the Zn(CH3CH)(C2H5) + NH3 abstraction channel of the gas-phase Zn(C2H5)2 + NH2 reaction was studied in transition-state theory with Eckart tunneling on r2SCAN-D4//ωB97X-D3(BJ), where its log10 k at 100 °C (high-pressure limit, k in cm³ molecule⁻¹ s⁻¹) equals -12.7, its log10 k at 200 °C (high-pressure limit, k in cm³ molecule⁻¹ s⁻¹) equals -12.6, its log10 k at 300 °C (high-pressure limit, k in cm³ molecule⁻¹ s⁻¹) equals -12.6 and its log10 k at 400 °C (high-pressure limit, k in cm³ molecule⁻¹ s⁻¹) equals -12.5.
Within transition-state theory with Eckart tunneling on PW6B95-D3(BJ)//ωB97X-D3(BJ), the gas-phase oxidative addition Co(CO)2(NO) + HBr → CoHBr(CO)2(NO) (remark: the same calculation in ωB97M-V missed its lab check on rates; spin-contaminated; overstated, as the saddle lies below the reactants; may be far slower at low pressure) is found to have a log10 k at 100 °C (high-pressure limit, k in cm³ molecule⁻¹ s⁻¹) of -12.7, a log10 k at 200 °C (high-pressure limit, k in cm³ molecule⁻¹ s⁻¹) of -12.8, a log10 k at 300 °C (high-pressure limit, k in cm³ molecule⁻¹ s⁻¹) of -12.9 and a log10 k at 400 °C (high-pressure limit, k in cm³ molecule⁻¹ s⁻¹) of -13.0.
the W(CH2)(CH3)5 + NH3 abstraction channel of the gas-phase W(CH3)6 + NH2 reaction was studied in transition-state theory with Eckart tunneling on PBE0-D3(BJ)//ωB97X-D3(BJ) (remark: not checked against measurements), where its log10 k at 100 °C (high-pressure limit, k in cm³ molecule⁻¹ s⁻¹) equals -13.6, its log10 k at 200 °C (high-pressure limit, k in cm³ molecule⁻¹ s⁻¹) equals -13.5, its log10 k at 300 °C (high-pressure limit, k in cm³ molecule⁻¹ s⁻¹) equals -13.4 and its log10 k at 400 °C (high-pressure limit, k in cm³ molecule⁻¹ s⁻¹) equals -13.3.
Within transition-state theory with Eckart tunneling on PW6B95-D3(BJ)//ωB97X-D3(BJ), Co(CH2CHCH2)(CO)3 + TiCl4 → CoCl(CO)3 + Ti(CH2CHCH2)Cl3 (gas-phase ligand exchange) (remark: not checked against measurements; needs a change of spin, so may be far slower; another path, which needs no crossing of spins, may set the rate) is found to have a log10 of the high-pressure-limit rate constant (cm³ molecule⁻¹ s⁻¹) for the triplet pathway at 100 °C of -24.4, a log10 of the high-pressure-limit rate constant (cm³ molecule⁻¹ s⁻¹) for the triplet pathway at 200 °C of -22.0, a log10 of the high-pressure-limit rate constant (cm³ molecule⁻¹ s⁻¹) for the triplet pathway at 300 °C of -20.5 and a log10 of the high-pressure-limit rate constant (cm³ molecule⁻¹ s⁻¹) for the triplet pathway at 400 °C of -19.4.
gas-phase protolytic ligand exchange between TaF5 and CH3C(O)OH forming Ta(CH3C(O)O)F4 and HF was studied in transition-state theory with Eckart tunneling on ωB97M-V//ωB97X-D3(BJ) (remark: this method missed its lab check on rates; overstated, as the saddle lies below the reactants), where its log10 k at 100 °C (high-pressure limit, k in cm³ molecule⁻¹ s⁻¹) equals -12.4, its log10 k at 200 °C (high-pressure limit, k in cm³ molecule⁻¹ s⁻¹) equals -12.9, its log10 k at 300 °C (high-pressure limit, k in cm³ molecule⁻¹ s⁻¹) equals -13.3 and its log10 k at 400 °C (high-pressure limit, k in cm³ molecule⁻¹ s⁻¹) equals -13.4.
the gas-phase oxidative addition Pt(CH3)2(cod) + H2S → PtH(CH3)2(cod)(SH) (cod: 1,5-cyclooctadiene) was studied in transition-state theory with Eckart tunneling on r2SCAN-D4//ωB97X-D3(BJ) (remark: the same calculation in ωB97M-V missed its lab check on rates; part of the path wasn't followed, so the barrier may be higher; may be far slower at low pressure), where its log10 k at 100 °C (high-pressure limit, k in cm³ molecule⁻¹ s⁻¹) equals -25.7, its log10 k at 200 °C (high-pressure limit, k in cm³ molecule⁻¹ s⁻¹) equals -23.2, its log10 k at 300 °C (high-pressure limit, k in cm³ molecule⁻¹ s⁻¹) equals -21.5 and its log10 k at 400 °C (high-pressure limit, k in cm³ molecule⁻¹ s⁻¹) equals -20.3.
the gas-phase ligand exchange AlH2Cl + SiH4 → AlH3 + SiH3Cl was studied in transition-state theory with Eckart tunneling on PBE0-D3(BJ)//ωB97X-D3(BJ) (remark: not checked against measurements), where its log10 k at 100 °C (high-pressure limit, k in cm³ molecule⁻¹ s⁻¹) equals -22.3, its log10 k at 200 °C (high-pressure limit, k in cm³ molecule⁻¹ s⁻¹) equals -20.2, its log10 k at 300 °C (high-pressure limit, k in cm³ molecule⁻¹ s⁻¹) equals -18.8 and its log10 k at 400 °C (high-pressure limit, k in cm³ molecule⁻¹ s⁻¹) equals -17.8.
gas-phase protolytic ligand exchange between SnCl4 and (CH3)2NNH2 forming Sn(CH3N(CH3)NH)Cl3 and HCl was studied in transition-state theory with Eckart tunneling on r2SCAN-D4//ωB97X-D3(BJ) (remark: the same calculation in ωB97M-V missed its lab check on rates), where its log10 k at 100 °C (high-pressure limit, k in cm³ molecule⁻¹ s⁻¹) equals -20.0, its log10 k at 200 °C (high-pressure limit, k in cm³ molecule⁻¹ s⁻¹) equals -18.9, its log10 k at 300 °C (high-pressure limit, k in cm³ molecule⁻¹ s⁻¹) equals -18.1 and its log10 k at 400 °C (high-pressure limit, k in cm³ molecule⁻¹ s⁻¹) equals -17.6.
Within transition-state theory with Eckart tunneling on r2SCAN-D4//ωB97X-D3(BJ), the gas-phase protolysis Cu(hfac)(cod) + HI → Cu(cod)I + Hhfac (Hhfac: hexafluoroacetylacetone (enol), cod: 1,5-cyclooctadiene, hfac: hexafluoroacetylacetonate) (remark: the same calculation in ωB97M-V missed its lab check on rates) is found to have a log10 k at 100 °C (high-pressure limit, k in cm³ molecule⁻¹ s⁻¹) of -16.2, a log10 k at 200 °C (high-pressure limit, k in cm³ molecule⁻¹ s⁻¹) of -15.7, a log10 k at 300 °C (high-pressure limit, k in cm³ molecule⁻¹ s⁻¹) of -15.3 and a log10 k at 400 °C (high-pressure limit, k in cm³ molecule⁻¹ s⁻¹) of -15.1.
Within transition-state theory with Eckart tunneling on PBE0-D3(BJ)//ωB97X-D3(BJ), the vapor-phase oxidative addition (OA) step RhH(PF3)3 + NH3 → RhH2(NH2)(PF3)3 (remark: the same calculation in ωB97M-V missed its lab check on rates; in ωB97M-V at 300 °C it's limited by the product's own Gibbs energy, so only an upper bound; a species has a lower, rearranged form; needs a change of spin, so may be far slower; may be far slower at low pressure; a path in another spin may be far faster; a species is a high-lying triplet, not what would really form) is found to have a log10 k (k in cm³ molecule⁻¹ s⁻¹, 100 °C, singlet path, high-pressure limit) of -47.4, a log10 k (k in cm³ molecule⁻¹ s⁻¹, 200 °C, singlet path, high-pressure limit) of -39.7, a log10 k (k in cm³ molecule⁻¹ s⁻¹, 300 °C, singlet path, high-pressure limit) of -34.6 and a log10 k (k in cm³ molecule⁻¹ s⁻¹, 400 °C, singlet path, high-pressure limit) of -31.0.
gas-phase BH3 addition to Nb((CH3)3CN)(N(CH3)2)3 forming NbH(BH2NC(CH3)3)(N(CH3)2)3 was studied in transition-state theory with Eckart tunneling on r2SCAN-D4//ωB97X-D3(BJ) (remark: not checked against measurements; in ωB97M-V at 300 °C it's limited by collisions, so only an upper bound; part of the path wasn't followed, so the barrier may be higher; a lower saddle may exist; overstated, as the saddle lies below the reactants; may be far slower at low pressure; the pair may be trapped as a complex), where its log10 k at 100 °C (high-pressure limit, k in cm³ molecule⁻¹ s⁻¹) equals -9.2, its log10 k at 200 °C (high-pressure limit, k in cm³ molecule⁻¹ s⁻¹) equals -9.2, its log10 k at 300 °C (high-pressure limit, k in cm³ molecule⁻¹ s⁻¹) equals -9.1 and its log10 k at 400 °C (high-pressure limit, k in cm³ molecule⁻¹ s⁻¹) equals -9.1.
Within transition-state theory with Eckart tunneling on PW6B95-D3(BJ)//ωB97X-D3(BJ), the protonolysis reaction SiBr2(OH)2(g) + H2O(g) → SiBr(OH)3(g) + HBr(g) (remark: the same calculation in ωB97M-V missed its lab check on rates; part of the path wasn't followed, so the barrier may be higher) is found to have a log10 k at 100 °C (high-pressure limit, k in cm³ molecule⁻¹ s⁻¹) of -21.9, a log10 k at 200 °C (high-pressure limit, k in cm³ molecule⁻¹ s⁻¹) of -20.3, a log10 k at 300 °C (high-pressure limit, k in cm³ molecule⁻¹ s⁻¹) of -19.3 and a log10 k at 400 °C (high-pressure limit, k in cm³ molecule⁻¹ s⁻¹) of -18.5.
the gas-phase abstraction Rh(EtCp)(chd) + CH3 → Rh(cyclo[C(CH2CH2)CHCHCHCH])(chd) + CH4 (chd: 1,3-cyclohexadiene) was studied in transition-state theory with Eckart tunneling on r2SCAN-D4//ωB97X-D3(BJ) (remark: not checked against measurements), where its log10 k at 100 °C (high-pressure limit, k in cm³ molecule⁻¹ s⁻¹) equals -18.5, its log10 k at 200 °C (high-pressure limit, k in cm³ molecule⁻¹ s⁻¹) equals -17.6, its log10 k at 300 °C (high-pressure limit, k in cm³ molecule⁻¹ s⁻¹) equals -17.0 and its log10 k at 400 °C (high-pressure limit, k in cm³ molecule⁻¹ s⁻¹) equals -16.4.
Within transition-state theory with Eckart tunneling on r2SCAN-D4//ωB97X-D3(BJ), the protonolysis reaction Co(CH2CHCH2)(CO)3(g) + HI(g) → CoI(CO)3(g) + CH3CHCH2(g) (remark: the same calculation in ωB97M-V missed its lab check on rates; needs a change of spin, so may be far slower; a path in another spin may be far faster) is found to have a log10 k (k in cm³ molecule⁻¹ s⁻¹, 100 °C, singlet path, high-pressure limit) of -23.1, a log10 k (k in cm³ molecule⁻¹ s⁻¹, 200 °C, singlet path, high-pressure limit) of -21.1, a log10 k (k in cm³ molecule⁻¹ s⁻¹, 300 °C, singlet path, high-pressure limit) of -19.7 and a log10 k (k in cm³ molecule⁻¹ s⁻¹, 400 °C, singlet path, high-pressure limit) of -18.7.
the protonolysis reaction Hf(NH2)I3(g) + NH3(g) → Hf(NH2)2I2(g) + HI(g) was studied in transition-state theory with Eckart tunneling on PW6B95-D3(BJ)//ωB97X-D3(BJ) (remark: the same calculation in ωB97M-V missed its lab check on rates), where its log10 k at 100 °C (high-pressure limit, k in cm³ molecule⁻¹ s⁻¹) equals -23.9, its log10 k at 200 °C (high-pressure limit, k in cm³ molecule⁻¹ s⁻¹) equals -21.8, its log10 k at 300 °C (high-pressure limit, k in cm³ molecule⁻¹ s⁻¹) equals -20.5 and its log10 k at 400 °C (high-pressure limit, k in cm³ molecule⁻¹ s⁻¹) equals -19.4.
the gas-phase insertion Pt(CH3)3Cp + SiF2 → Pt(SiF2CH3)(CH3)2Cp was studied in transition-state theory with Eckart tunneling on PBE0-D3(BJ)//ωB97X-D3(BJ) (remark: the same calculation in ωB97M-V missed its lab check on rates; spin-contaminated; may be far slower at low pressure), where its log10 k at 100 °C (high-pressure limit, k in cm³ molecule⁻¹ s⁻¹) equals -23.9, its log10 k at 200 °C (high-pressure limit, k in cm³ molecule⁻¹ s⁻¹) equals -22.0, its log10 k at 300 °C (high-pressure limit, k in cm³ molecule⁻¹ s⁻¹) equals -20.7 and its log10 k at 400 °C (high-pressure limit, k in cm³ molecule⁻¹ s⁻¹) equals -19.8.